- ScZrRu₂ [Fm3̄m]: r2SCAN phonon-limited resistivity at 300 K along the best direction in r2SCAN, with any correction for spin-orbit coupling 4.33 μΩ cm
- CuMgS3 [C2/c]: Meep, on r2SCAN with the gap of HSE06 wire-grid extinction ratio at 365 nm 10.4 dB, wire-grid transmittance at 365 nm 77 %